Ga2MoO6 (P42/mnm) | perturbation theory (r²SCAN) | electronic dielectric constant supplied to AMSET: 6.0
ordered MoTe0.5Se1.5 (#57), temperature: 300, bands: hse06, carriers: electrons, doping: 19 | perturbation theory (r²SCAN) | electronic dielectric constant supplied to AMSET: 13.6
beta-NaFeO2-type LiInS2 | perturbation theory (r²SCAN) | electronic dielectric constant supplied to AMSET: 4.6
gudmundite (FeSbS) | perturbation theory (r²SCAN) | electronic dielectric constant supplied to AMSET: 22.6
SnP2Se3S3 (#146) | perturbation theory (r²SCAN) | electronic dielectric constant supplied to AMSET: 7.4
NaSbI4 (P2/c), temperature: 600, bands: hse06, carriers: holes, doping: 19 | perturbation theory (r²SCAN) | electronic dielectric constant supplied to AMSET: 5.3
Ag2In2Te3S (C2) | perturbation theory (r²SCAN) | electronic dielectric constant supplied to AMSET: 9.0
MgSb2Te4 (#166) | perturbation theory (r²SCAN) | electronic dielectric constant supplied to AMSET: 20.0